Calculated properties

pseudomorphic Si0.75Ge0.25 on Si(001), Ge atom (bonded to 4 Si at 2.41 to 2.62 Å; 3.5 Å from the defect's centre; 6.4 Å into the Si0.75Ge0.25 from the other interface) at a Ge vacancy (charge -2; 7.6 Å into the Si0.75Ge0.25 from the interface) in a stack by r2SCAN ΔSCF on HSE06 geometries (remark: atoms' shifts narrowly missed their lab check; one small model of the interface) → defect-induced shift in the Ge 2p binding energy of the same atom -0.85 eV